Computed values

One CH4 molecule in silicon oxycarbide (amorphous, 9 at% C, 0 at% H, model formula Si₄₂C₁₀O₆₄) (at one cell's bottleneck, in a ring of 9 Si and 9 O atoms, centred 2.44 Å from the nearest atom of the undisturbed glass, closest contact H to O 2.21 Å, at the transition state) was studied in r2SCAN+rVV10 (remark: the glass is a bond-switching model), where its harmonic wavenumber of the guest with the glass held still (highest mode) equals 3230 cm-1, its harmonic wavenumber of the guest with the glass held still (2nd highest mode) equals 3190 cm-1, its harmonic wavenumber of the guest with the glass held still (3rd highest mode) equals 3180 cm-1, its harmonic wavenumber of the guest with the glass held still (4th highest mode) equals 3060 cm-1, its harmonic wavenumber of the guest with the glass held still (5th highest mode) equals 1570 cm-1 and its harmonic wavenumber of the guest with the glass held still (6th highest mode) equals 1560 cm-1. Within r2SCAN+rVV10, one CO2 molecule in amorphous phase of SiO₂ (at one cell's bottleneck, in a ring of 9 Si and 9 O atoms, centred 2.4 Å from the nearest atom of the undisturbed glass, closest contact C to O 2.53 Å, at the transition state) (remark: a learned potential made the glass) is found to have a harmonic wavenumber of the guest with the glass held still (highest mode) of 2410 cm-1, a harmonic wavenumber of the guest with the glass held still (2nd highest mode) of 1350 cm-1, a harmonic wavenumber of the guest with the glass held still (3rd highest mode) of 640 cm-1, a harmonic wavenumber of the guest with the glass held still (4th highest mode) of 630 cm-1, a harmonic wavenumber of the guest with the glass held still (5th highest mode) of 200 cm-1 and a harmonic wavenumber of the guest with the glass held still (6th highest mode) of 160 cm-1. One Ne atom in bridged organosilica glass (SiCOH) with 25% CH₂ and 75% O bridges (simulated as Si₃₂C₁₆O₄₈H₃₂) (at one cell's lowest site, centred 2.33 Å from the nearest atom of the undisturbed glass, closest contact Ne to H 2.45 Å, at rest) was studied in r2SCAN+rVV10 (remark: the glass is a bond-switching model), where its harmonic wavenumber of the guest with the glass held still (highest mode) equals 110 cm-1, its harmonic wavenumber of the guest with the glass held still (2nd highest mode) equals 70 cm-1 and its harmonic wavenumber of the guest with the glass held still (3rd highest mode) equals 50 cm-1. One CO molecule in amorphous SiO₂ with one OH group per six Si atoms (Si₃₆O₇₅H₆ model) (at one cell's lowest site, centred 2.81 Å from the nearest atom of the undisturbed glass, closest contact C to H 2.15 Å, at rest) was studied in r2SCAN+rVV10 (remark: the glass is a bond-switching model), where its harmonic wavenumber of the guest with the glass held still (highest mode) equals 2210 cm-1, its harmonic wavenumber of the guest with the glass held still (2nd highest mode) equals 180 cm-1, its harmonic wavenumber of the guest with the glass held still (3rd highest mode) equals 180 cm-1, its harmonic wavenumber of the guest with the glass held still (4th highest mode) equals 140 cm-1, its harmonic wavenumber of the guest with the glass held still (5th highest mode) equals 90 cm-1 and its harmonic wavenumber of the guest with the glass held still (6th highest mode) equals 70 cm-1. Within r2SCAN+rVV10, one CO2 molecule in amorphous Si4O5N2 (at one cell's bottleneck, in a ring of 6 Si, 3 N and 3 O atoms, centred 1.77 Å from the nearest atom of the undisturbed glass, closest contact C to O 2.40 Å, at the transition state) (remark: a learned potential made the glass; for the intact gas, which may also react with the glass) is found to have a harmonic wavenumber of the guest with the glass held still (7th highest mode) of 250 cm-1 and a harmonic wavenumber of the guest with the glass held still (8th highest mode) of 200 cm-1. Within r2SCAN+rVV10, one N2 molecule in OSG network (SiCOH) of composition Si₂₇C₁₈O₄₅H₅₄ with 1.5 silicon atoms per CH3 group (at one cell's lowest site, centred 2.66 Å from the nearest atom of the undisturbed glass, closest contact N to H 2.67 Å, at rest) (remark: the glass is a bond-switching model) is found to have a harmonic wavenumber of the guest with the glass held still (highest mode) of 2490 cm-1, a harmonic wavenumber of the guest with the glass held still (2nd highest mode) of 110 cm-1, a harmonic wavenumber of the guest with the glass held still (3rd highest mode) of 100 cm-1, a harmonic wavenumber of the guest with the glass held still (4th highest mode) of 90 cm-1, a harmonic wavenumber of the guest with the glass held still (5th highest mode) of 90 cm-1 and a harmonic wavenumber of the guest with the glass held still (6th highest mode) of 40 cm-1. One CH4 molecule in hydrogenated amorphous SiCN with 21 atomic percent hydrogen (simulated as Si₄₆N₃₂C₂₆H₂₈) (at one cell's bottleneck, in a ring of 11 Si, 5 C and 6 N atoms, centred 1.82 Å from the nearest atom of the undisturbed glass, closest contact H to H 1.73 Å, at the transition state) was studied in r2SCAN+rVV10 (remark: the glass is a bond-switching model; for the intact gas, which may also react with the glass), where its harmonic wavenumber of the guest with the glass held still (7th highest mode) equals 1340 cm-1, its harmonic wavenumber of the guest with the glass held still (8th highest mode) equals 1340 cm-1, its harmonic wavenumber of the guest with the glass held still (9th highest mode) equals 1330 cm-1, its harmonic wavenumber of the guest with the glass held still (10th highest mode) equals 590 cm-1, its harmonic wavenumber of the guest with the glass held still (11th highest mode) equals 400 cm-1 and its harmonic wavenumber of the guest with the glass held still (12th highest mode) equals 340 cm-1. Within r2SCAN+rVV10, one CH4 molecule in amorphous SiOCN with 11 at.% H (Si₄₀O₄₀N₁₈C₁₀H₁₄ model) (at one cell's bottleneck, in a ring of 8 Si, 1 C, 2 N and 5 O atoms, centred 2.04 Å from the nearest atom of the undisturbed glass, closest contact H to H 1.89 Å, at the transition state) (remark: the glass is a bond-switching model) is found to have a harmonic wavenumber of the guest with the glass held still (highest mode) of 3230 cm-1, a harmonic wavenumber of the guest with the glass held still (2nd highest mode) of 3190 cm-1, a harmonic wavenumber of the guest with the glass held still (3rd highest mode) of 3150 cm-1, a harmonic wavenumber of the guest with the glass held still (4th highest mode) of 3040 cm-1, a harmonic wavenumber of the guest with the glass held still (5th highest mode) of 1580 cm-1 and a harmonic wavenumber of the guest with the glass held still (6th highest mode) of 1550 cm-1. One N2 molecule in a-BN with sp² hybridization (at one cell's bottleneck, in a ring of 9 B and 9 N atoms, centred 2.13 Å from the nearest atom of the undisturbed glass, closest contact N to N 2.48 Å, at the transition state) was studied in r2SCAN+rVV10 (remark: the glass is a bond-switching model; for the intact gas, which may also react with the glass), where its harmonic wavenumber of the guest with the glass held still (highest mode) equals 2490 cm-1, its harmonic wavenumber of the guest with the glass held still (2nd highest mode) equals 320 cm-1, its harmonic wavenumber of the guest with the glass held still (3rd highest mode) equals 250 cm-1, its harmonic wavenumber of the guest with the glass held still (4th highest mode) equals 160 cm-1 and its harmonic wavenumber of the guest with the glass held still (5th highest mode) equals 120 cm-1. Within r2SCAN+rVV10, one CH4 molecule in a-SiN:H with 20 at.% H (Si₄₄N₆₂H₂₆ model) (at one cell's lowest site, centred 2.09 Å from the nearest atom of the undisturbed glass, closest contact H to H 1.94 Å, at rest) (remark: the glass is a bond-switching model) is found to have a harmonic wavenumber of the guest with the glass held still (7th highest mode) of 1350 cm-1, a harmonic wavenumber of the guest with the glass held still (8th highest mode) of 1330 cm-1, a harmonic wavenumber of the guest with the glass held still (9th highest mode) of 1310 cm-1, a harmonic wavenumber of the guest with the glass held still (10th highest mode) of 500 cm-1, a harmonic wavenumber of the guest with the glass held still (11th highest mode) of 460 cm-1 and a harmonic wavenumber of the guest with the glass held still (12th highest mode) of 400 cm-1. Within r2SCAN+rVV10, one N2 molecule in Si₃₀C₁₀O₅₅H₃₀ model of organosilicate glass (SiCOH) with a methyl-to-silicon ratio of 1:3 (at one cell's bottleneck, centred 1.83 Å from the nearest atom of the undisturbed glass, closest contact N to H 2.46 Å, at the transition state) (remark: the glass is a bond-switching model) is found to have a harmonic wavenumber of the guest with the glass held still (highest mode) of 2500 cm-1, a harmonic wavenumber of the guest with the glass held still (2nd highest mode) of 220 cm-1, a harmonic wavenumber of the guest with the glass held still (3rd highest mode) of 180 cm-1, a harmonic wavenumber of the guest with the glass held still (4th highest mode) of 150 cm-1 and a harmonic wavenumber of the guest with the glass held still (5th highest mode) of 100 cm-1. Within r2SCAN+rVV10, one Ar atom in amorphous HfSiO4 (at one cell's bottleneck, in a ring of 3 Hf, 2 Si and 5 O atoms, centred 2.04 Å from the nearest atom of the undisturbed glass, closest contact Ar to O 2.58 Å, at the transition state) (remark: a learned potential made the glass) is found to have a harmonic wavenumber of the guest with the glass held still (highest mode) of 280 cm-1 and a harmonic wavenumber of the guest with the glass held still (2nd highest mode) of 260 cm-1. One HCl molecule in organosilicate glass (SiCOH) with one methyl group to each Si (modelled as Si22C22O33H66) (at one cell's lowest site, centred 2.51 Å from the nearest atom of the undisturbed glass, closest contact H to O 1.82 Å, at rest) was studied in r2SCAN+rVV10 (remark: the glass is a bond-switching model), where its harmonic wavenumber of the guest with the glass held still (highest mode) equals 2600 cm-1, its harmonic wavenumber of the guest with the glass held still (2nd highest mode) equals 550 cm-1, its harmonic wavenumber of the guest with the glass held still (3rd highest mode) equals 450 cm-1, its harmonic wavenumber of the guest with the glass held still (4th highest mode) equals 130 cm-1, its harmonic wavenumber of the guest with the glass held still (5th highest mode) equals 60 cm-1 and its harmonic wavenumber of the guest with the glass held still (6th highest mode) equals 60 cm-1. Within r2SCAN+rVV10, one N2 molecule in fluorosilicate glass (SiOF) with 7 atomic percent fluorine (model composition Si₃₆F₈O₆₈) (at one cell's bottleneck, in a ring of 7 Si and 7 O atoms, centred 2.2 Å from the nearest atom of the undisturbed glass, closest contact N to O 2.55 Å, at the transition state) (remark: the glass is a bond-switching model) is found to have a harmonic wavenumber of the guest with the glass held still (highest mode) of 2480 cm-1, a harmonic wavenumber of the guest with the glass held still (2nd highest mode) of 280 cm-1, a harmonic wavenumber of the guest with the glass held still (3rd highest mode) of 210 cm-1, a harmonic wavenumber of the guest with the glass held still (4th highest mode) of 180 cm-1 and a harmonic wavenumber of the guest with the glass held still (5th highest mode) of 160 cm-1. One CH4 molecule in hydrogenated amorphous silicon, with 10% H (modelled as H12Si108) (at one cell's lowest site, centred 2.53 Å from the nearest atom of the undisturbed glass, closest contact H to H 2.21 Å, at rest) was studied in r2SCAN+rVV10 (remark: a learned potential made the glass), where its harmonic wavenumber of the guest with the glass held still (highest mode) equals 3120 cm-1, its harmonic wavenumber of the guest with the glass held still (2nd highest mode) equals 3100 cm-1, its harmonic wavenumber of the guest with the glass held still (3rd highest mode) equals 3090 cm-1, its harmonic wavenumber of the guest with the glass held still (4th highest mode) equals 2980 cm-1, its harmonic wavenumber of the guest with the glass held still (5th highest mode) equals 1520 cm-1 and its harmonic wavenumber of the guest with the glass held still (6th highest mode) equals 1520 cm-1. Within r2SCAN+rVV10, one NH3 molecule in hydrogen-containing amorphous carbon (36 at.% H, cell formula C₉₆H₅₄) (at one cell's bottleneck, in a ring of 17 C atoms, centred 1.54 Å from the nearest atom of the undisturbed glass, closest contact H to H 1.67 Å, at the transition state) (remark: the glass is a bond-switching model; for the intact gas, which may also react with the glass) is found to have a harmonic wavenumber of the guest with the glass held still (7th highest mode) of 620 cm-1, a harmonic wavenumber of the guest with the glass held still (8th highest mode) of 440 cm-1, a harmonic wavenumber of the guest with the glass held still (9th highest mode) of 340 cm-1, a harmonic wavenumber of the guest with the glass held still (10th highest mode) of 310 cm-1 and a harmonic wavenumber of the guest with the glass held still (11th highest mode) of 260 cm-1. One NO molecule in amorphous Si₄₀C₄₄H₆₀ (SiC:H, [H] = 42 at.%) (at one cell's bottleneck, in a ring of 9 Si and 9 C atoms, centred 1.84 Å from the nearest atom of the undisturbed glass, closest contact N to H 1.84 Å, at the transition state) was studied in r2SCAN+rVV10 (remark: the glass is a bond-switching model; the search can miss sites where the gas takes an electron or reacts; for the intact gas, which may also react with the glass), where its harmonic wavenumber of the guest with the glass held still (highest mode) equals 1800 cm-1, its harmonic wavenumber of the guest with the glass held still (2nd highest mode) equals 390 cm-1, its harmonic wavenumber of the guest with the glass held still (3rd highest mode) equals 290 cm-1, its harmonic wavenumber of the guest with the glass held still (4th highest mode) equals 180 cm-1 and its harmonic wavenumber of the guest with the glass held still (5th highest mode) equals 170 cm-1. Within r2SCAN+rVV10, one Xe atom in hydrogenated amorphous SiCN with 39 atomic percent hydrogen (simulated as Si₃₆N₂₂C₂₈H₅₄) (at one cell's bottleneck, in a ring of 12 Si, 5 C and 7 N atoms, centred 1.47 Å from the nearest atom of the undisturbed glass, closest contact Xe to H 2.54 Å, at the transition state) (remark: the glass is a bond-switching model) is found to have a harmonic wavenumber of the guest with the glass held still (highest mode) of 130 cm-1 and a harmonic wavenumber of the guest with the glass held still (2nd highest mode) of 120 cm-1. Within r2SCAN+rVV10, one HCl molecule in BPSG dielectric containing three boron and two phosphorus atoms per 14 silicon atoms (represented by Si₂₈B₆P₄O₇₅) (at one cell's lowest site, centred 2.9 Å from the nearest atom of the undisturbed glass, closest contact H to O 1.61 Å, at rest) (remark: the glass is a bond-switching model; for the intact gas, which may also react with the glass) is found to have a harmonic wavenumber of the guest with the glass held still (highest mode) of 2160 cm-1, a harmonic wavenumber of the guest with the glass held still (2nd highest mode) of 720 cm-1, a harmonic wavenumber of the guest with the glass held still (3rd highest mode) of 620 cm-1, a harmonic wavenumber of the guest with the glass held still (4th highest mode) of 150 cm-1, a harmonic wavenumber of the guest with the glass held still (5th highest mode) of 90 cm-1 and a harmonic wavenumber of the guest with the glass held still (6th highest mode) of 80 cm-1. Within r2SCAN+rVV10, one N2 molecule in amorphous phase of Al₂SiO₅ (at one cell's bottleneck, in a ring of 3 Al, 3 Si and 6 O atoms, centred 1.95 Å from the nearest atom of the undisturbed glass, closest contact N to O 2.25 Å, at the transition state) (remark: a learned potential made the glass; bonds of the glass change; the top is approximate, as no saddle converged) is found to have a harmonic wavenumber of the guest with the glass held still (highest mode) of 2420 cm-1, a harmonic wavenumber of the guest with the glass held still (2nd highest mode) of 380 cm-1, a harmonic wavenumber of the guest with the glass held still (3rd highest mode) of 320 cm-1, a harmonic wavenumber of the guest with the glass held still (4th highest mode) of 310 cm-1 and a harmonic wavenumber of the guest with the glass held still (5th highest mode) of 240 cm-1. Within r2SCAN+rVV10, one H2 molecule in amorphous Ta2O5 (at one cell's lowest site, centred 2.5 Å from the nearest atom of the undisturbed glass, closest contact H to O 2.18 Å, at rest) (remark: a learned potential made the glass) is found to have a harmonic wavenumber of the guest with the glass held still (highest mode) of 4300 cm-1, a harmonic wavenumber of the guest with the glass held still (2nd highest mode) of 510 cm-1, a harmonic wavenumber of the guest with the glass held still (3rd highest mode) of 460 cm-1, a harmonic wavenumber of the guest with the glass held still (4th highest mode) of 370 cm-1, a harmonic wavenumber of the guest with the glass held still (5th highest mode) of 330 cm-1 and a harmonic wavenumber of the guest with the glass held still (6th highest mode) of 230 cm-1. One CH4 molecule in phosphosilicate glass with one P to eight Si (modelled as Si32P4O74) (at one cell's bottleneck, in a ring of 9 Si, 1 P and 10 O atoms, centred 2.23 Å from the nearest atom of the undisturbed glass, closest contact H to O 2.01 Å, at the transition state) was studied in r2SCAN+rVV10 (remark: the glass is a bond-switching model), where its harmonic wavenumber of the guest with the glass held still (highest mode) equals 3280 cm-1, its harmonic wavenumber of the guest with the glass held still (2nd highest mode) equals 3200 cm-1, its harmonic wavenumber of the guest with the glass held still (3rd highest mode) equals 3170 cm-1, its harmonic wavenumber of the guest with the glass held still (4th highest mode) equals 3060 cm-1, its harmonic wavenumber of the guest with the glass held still (5th highest mode) equals 1580 cm-1 and its harmonic wavenumber of the guest with the glass held still (6th highest mode) equals 1550 cm-1. One Ne atom in amorphous phase of Si₂N₂O (at one cell's lowest site, centred 2.45 Å from the nearest atom of the undisturbed glass, closest contact Ne to O 2.51 Å, at rest) was studied in r2SCAN+rVV10 (remark: a learned potential made the glass), where its harmonic wavenumber of the guest with the glass held still (highest mode) equals 210 cm-1, its harmonic wavenumber of the guest with the glass held still (2nd highest mode) equals 150 cm-1 and its harmonic wavenumber of the guest with the glass held still (3rd highest mode) equals 70 cm-1.